[PBEsol] Pt4SSe7, Fe substituting for Pt (site 1 of 3) in a sheet, 1 in 8: net μ_spin per cell = 1.999 Bohr magnetons, highest spin moment of any atom = 1.829 Bohr magnetons
[PBEsol] KLuS2 (space group C2/m), Bi substituting for S, under -1.5% of biaxial strain in the (10-10) plane, 1 in 18: net μ_spin per cell = 1 Bohr magnetons, highest spin moment of any atom = 0.281 Bohr magnetons
[HSE06] InGaPSb (space group P3m1), Sn_Ga center (next to 4 P), 25% Sn (remark: doubtful): net μ_spin per cell = 0.393 Bohr magnetons, highest spin moment of any atom = 0.112 Bohr magnetons
[r2SCAN+rVV10] rutile MnF2 (space group P4_2/mnm), Bi_Mn center, 1 in 8 (remark: doubtful: the run may have ended in a false, metastable or unconverged electronic or spin state): net μ_spin per cell = 4 Bohr magnetons
[PBE] In3GaP4 (space group R3m), Ge substituting for Ga, 1 in 4 (remark: doubtful): net μ_spin per cell = 0.262 Bohr magnetons, highest spin moment of any atom = 0.043 Bohr magnetons
[HSEsol] ilmenite (TiFeO3), Ni_Fe center, 1 in 8: net μ_spin per cell = 30 Bohr magnetons, highest spin moment of any atom = 3.446 Bohr magnetons
[LDA] tetragonal GeO2, F_i^{×} center, 24-atom cell: net μ_spin per cell = 1 Bohr magnetons, highest spin moment of any atom = 0.664 Bohr magnetons
[PBEsol] Ca6MnN5 (space group P6_3/mcm), N_i^{×} center, 24-atom cell: net μ_spin per cell = 3 Bohr magnetons, highest spin moment of any atom = 1.519 Bohr magnetons
[r2SCAN] tetragonal PbTiO3 (space group P4mm), N_O center (1-fold site), under +0.5% of biaxial strain in the (001) plane, 16.7% N (remark: doubtful: the moment doesn't fit the electron count, so bands are partly filled on this k-mesh): net μ_spin per cell = 0.680 Bohr magnetons, highest spin moment of any atom = 0.210 Bohr magnetons
[PBEsol+D3] Mg2SiO4 (space group Fd-3m), neutral Mg vacancy, 28-atom cell: net μ_spin per cell = 2 Bohr magnetons, highest spin moment of any atom = 0.275 Bohr magnetons
[PBE] YTaO4 (space group P2_1), N_O center (site 2 of 4), 1 in 16: net μ_spin per cell = 1 Bohr magnetons, highest spin moment of any atom = 0.521 Bohr magnetons
[PBE+D3(BJ)] In4Se3S (space group P3m1), Cd substituting for In (site 1 of 4), 1 in 16 (remark: doubtful): net μ_spin per cell = 0.204 Bohr magnetons, highest spin moment of any atom = 0.016 Bohr magnetons
[HSE06] ZnSnPAs (space group P3m1), neutral Sn vacancy, 36-atom cell (remark: doubtful): net μ_spin per cell = 0.000 Bohr magnetons, highest spin moment of any atom = 0.001 Bohr magnetons
[PBE] BaSrZrTiO6 (space group F-43m), Fe_Zr center, 1 in 4: net μ_spin per cell = 4 Bohr magnetons, highest spin moment of any atom = 3.087 Bohr magnetons
[LDA] ZrGe2Si3N8 (space group Pm), V_N^{×} center (site 8 of 8), 42-atom cell (remark: doubtful: the moment doesn't fit the electron count, so bands are partly filled on this k-mesh): net μ_spin per cell = 0.667 Bohr magnetons, highest spin moment of any atom = 0.171 Bohr magnetons
[PBEsol] BaTiO3 (space group Amm2), V_O^{×} center (next to 2 Ti), 30-atom cell (remark: doubtful): net μ_spin per cell = 0.215 Bohr magnetons, highest spin moment of any atom = 0.040 Bohr magnetons
[LDA] KCl, Se_Cl center, 1 in 16: net μ_spin per cell = 1 Bohr magnetons, highest spin moment of any atom = 0.851 Bohr magnetons
[PBE] GaAl3As4 (space group Amm2), Al_As^{×} center (next to 4 Al), 32-atom cell (remark: doubtful: the moment doesn't fit the electron count, so bands are partly filled on this k-mesh): net μ_spin per cell = 1.332 Bohr magnetons, highest spin moment of any atom = 0.446 Bohr magnetons
[PBEsol] Li2ZrTeO6 (space group R3), V_Li^{×} center (site 1 of 2), 40-atom cell: net μ_spin per cell = 0.999 Bohr magnetons, highest spin moment of any atom = 0.100 Bohr magnetons
[PBEsol] α-TiCl3 (space group R-3), Cd substituting for Ti, 12.5% Cd: net μ_spin per cell = 5.994 Bohr magnetons, highest spin moment of any atom = 0.886 Bohr magnetons
[r2SCAN] Si2GeN4 (space group P1), In substituting for Ge (site 2 of 4), 1 in 4: net μ_spin per cell = 1 Bohr magnetons, highest spin moment of any atom = 0.232 Bohr magnetons
[optB88-vdW] Sc2ZnSiO6 (space group P2_1/c), V_Si^{×} center, 40-atom cell (remark: doubtful): net μ_spin per cell = 0.368 Bohr magnetons, highest spin moment of any atom = 0.109 Bohr magnetons
[PBEsol] CuFeTi2O6 (space group R3), Ga_Ti center (site 2 of 2), 1 in 8: net μ_spin per cell = 21 Bohr magnetons, highest spin moment of any atom = 3.618 Bohr magnetons
[PBEsol] MoSe2, V substituting for Mo in a sheet, 25% V (remark: doubtful: the moment doesn't fit the electron count, so bands are partly filled on this k-mesh): net μ_spin per cell = 0.520 Bohr magnetons, highest spin moment of any atom = 0.246 Bohr magnetons